First-principles data

Q: What does r2SCAN+rVV10 with HSE06 band edges give for P42/mnm GeO2(110) on Fm-3m CrN(100)?
A: The hole barrier from GeO<sub>2</sub> into CrN is -2.72 eV and the electron barrier from CrN into GeO<sub>2</sub> is -0.584 eV.

Q: What does r2SCAN+rVV10 give for Cmcm YSi(001) on I4/mmm Sr2ZnN2(110)?
A: The minimum interfacial distance is 1.87 Å and the interfacial dipole is 1.12 eV.

Task: estimate the r2SCAN+rVV10 result for monolayer Bi<sub>2</sub>Te<sub>3</sub> stacked on monolayer Bi<sub>2</sub>Se<sub>3</sub>.
Answer: binding energy per unit area 14.3 meV Å⁻², interlayer distance 3.40 Å and interfacial dipole -0.147 eV

Q: What does r2SCAN+rVV10 with HSE06 band edges give for Pm-3m TbHg(110) on Cc Cu2SiS3(010) (remark: this method failed a lab check: a barrier's change between two metals on one substrate; 4f levels left out)?
A: The Schottky barrier height for electrons is 1.20 eV and the Schottky barrier height for holes is 1.31 eV.

Q: What does r2SCAN+rVV10 give for the monoclinic As<sub>2</sub>Te<sub>3</sub>(001)/orthorhombic AlInN<sub>2</sub>(100) [wurtzite (11-20)] interface?
A: The work of separation is 1.15 J/m², the minimum interfacial distance is 1.85 Å and the interfacial dipole is 0.176 eV.

Task: estimate the r2SCAN result for rhombohedral Ti<sub>3</sub>VC<sub>4</sub> [R-3m].
Answer: mass per unit volume 5.14 g/cm^3, signed distance to the hull of all other phases (positive above) 12 meV atom⁻¹, E<sub>coh</sub> 7.02 eV/atom and DOS at E<sub>F</sub> 0.29 per eV per atom

Q: What does r2SCAN+rVV10 give for P4/nmm TaMoN(001) on Pm-3m ScAl3(100)?
A: The work of separation is 1.80 J/m², the minimum interfacial distance is 2.23 Å and the contact potential difference (CPD) is -1.06 eV.

Q: What does r2SCAN+rVV10 give for the cubic Si(111)/trigonal BiPO<sub>4</sub>(0001) interface?
A: The minimum interfacial distance is 1.70 Å.

Q: What does r2SCAN+rVV10 with HSE06 band edges give for Pnma MoO3(100) on P-3m1 CaI2(0001)?
A: The hole barrier from MoO<sub>3</sub> into CaI<sub>2</sub> is -2.59 eV and the electron barrier from CaI<sub>2</sub> into MoO<sub>3</sub> is -3.66 eV.

Q: What does HSE06 give for chalcopyrite GaAlAs2 [I-42d]?
A: The theoretical bandgap energy is 2.07 eV.

Q: What does r2SCAN+rVV10 give for P-3m1 Sm2O2S(0001) on P63/mmc WSe2(0001), fit 2?
A: The work of separation is 0.354 J/m², the minimum interfacial distance is 3.15 Å and the interfacial dipole is -0.0189 eV.

Task: estimate the r2SCAN+rVV10 with HSE06 band edges result for an orthorhombic PdF<sub>4</sub>(110)/hexagonal MoS<sub>2</sub>(0001) stack, coincidence cell 2.
Answer: hole barrier from PdF<sub>4</sub> into MoS<sub>2</sub> -1.84 eV and electron barrier from MoS<sub>2</sub> into PdF<sub>4</sub> -0.328 eV